First-principles data

SevenNet-0 (machine-learned potential) gives a (10-10)-oriented surface of anti-NiAs-type niobium nitride (t_film = 5.2 Å) a surface energy of 1.45 J/m².

PBE predicts that a (110)-oriented surface of zinc-blende gallium nitride (space group F-43m, no. 216) (t_film = 8.0 Å) (remark: doubtful: it includes the strain energy of another functional's geometry) has a surface energy of 1.90 J/m².

PBEsol predicts that a (11-20)-oriented surface of rhombohedral Si2CGe (space group R3m, no. 160) (t_film = 8.4 Å) (remark: doubtful: the cells may differ in a second way, such as a distortion that only some of them made, so their differences needn't come from the stated change) has a surface energy of 0.63 J/m².

PBE+D4 predicts that a (10-10)-oriented surface of wurtzite boron phosphide (space group P63mc, no. 186) (t_film = 16.5 Å) (remark: doubtful: it includes the strain energy of another functional's geometry) has a surface energy of 1.93 J/m².

PET-OMat-S (machine-learned potential) predicts that a (10-10)-oriented surface of hcp palladium (t_film = 9.4 Å) has a surface energy of 1.27 J/m². When Pd (fcc, Fm-3m) is measured, the mean surface energy is 2.1 J/m².

PBE gives a (100)-oriented surface of tetragonal hafnium silicon selenide (space group P4/nmm, no. 129) (t_film = 7.1 Å) a surface energy of 1.60 J/m².

r2SCAN gives a (101)-oriented surface of ThCr2Si2-type BaRh2As2 (t_film = 3.8 Å) a surface energy of 1.00 J/m².

PBE gives the (0001) surface of hcp Pb (space group P63/mmc) (11.9 Å film) a surface energy of 0.23 J/m². Experimentally, Pb (fcc, Fm-3m) has a mean surface energy of 0.56 J/m².

PBE predicts that a (100)-oriented surface of monoclinic HfTiGe2Si2 (space group C2, no. 5) (t_film = 8.8 Å) has a surface energy of 1.47 J/m².

r2SCAN predicts that a (100)-oriented surface of tetragonal Hf3Ge2 (space group P4/mbm, no. 127) (t_film = 14.2 Å) (remark: doubtful: it includes the strain energy of another functional's geometry) has a surface energy of 2.30 J/m².

optB88-vdW predicts that the (001) surface of KH (space group Fm-3m) (22.4 Å film) has a surface energy of 0.25 J/m².

PBE predicts that a (110)-oriented surface of tetragonal VAuZn2 (space group P4/mmm, no. 123) (t_film = 5.8 Å) (remark: doubtful: it includes the strain energy of another functional's geometry) has a surface energy of 1.24 J/m².

PET-OMat-S (machine-learned potential) gives a (11-20)-oriented surface of trigonal NiTeSe (space group P3m1, no. 156) (t_film = 5.6 Å) a surface energy of 0.55 J/m².

PBEsol predicts that a (100)-oriented surface of white tin (tin) (t_film = 11.9 Å) (remark: doubtful: it includes the strain energy of another functional's geometry) has a surface energy of 0.54 J/m². Experimentally, Sn (I41/amd) has a mean surface energy of 0.69 J/m².

PET-OMat-S (machine-learned potential) gives the (100) surface of Na5Cl3I2 (space group C2/m) (6.1 Å film) a surface energy of 0.33 J/m².

r2SCAN predicts that a (0001)-oriented surface of corundum-type indium oxide (space group R-3c, no. 167) (t_film = 4.8 Å) has a surface energy of 1.39 J/m².

MACE-MPA-0 (machine-learned potential) gives a (11-20)-oriented surface of hexagonal CoAg (space group P-6m2, no. 187) (t_film = 8.0 Å) a surface energy of 0.74 J/m².

PET-OMAD-S (machine-learned potential) gives the (110) surface of zinc-blende CdTe (space group F-43m) (7.0 Å film) a surface energy of 0.28 J/m².

LDA predicts that a (110)-oriented surface of cubic Li2AuGa (space group F-43m, no. 216) (t_film = 10.9 Å) (remark: doubtful: it includes the strain energy of another functional's geometry) has a surface energy of 1.15 J/m².

PBE gives a (11-20)-oriented surface of rhombohedral InGaN2 (space group R3m, no. 160) (t_film = 6.8 Å) a surface energy of 1.23 J/m².

PET-OMAD-S (machine-learned potential) gives a (010)-oriented surface of monoclinic IrRhPd2 (space group C2/m, no. 12) (t_film = 6.8 Å) a surface energy of 2.31 J/m².

LDA gives the (11-20) surface of CoFe (space group P-6m2) (7.4 Å film) (remark: doubtful: it includes the strain energy of another functional's geometry) a surface energy of 4.06 J/m².

EAM (force field) predicts that the (11-20) surface of AuAg (space group R-3m) (7.3 Å film) has a surface energy of 1.14 J/m².

MACE-MPA-0 (machine-learned potential) gives a (110)-oriented surface of tetragonal Ta2WRu (space group P4/mmm, no. 123) (t_film = 4.5 Å) a surface energy of 2.56 J/m².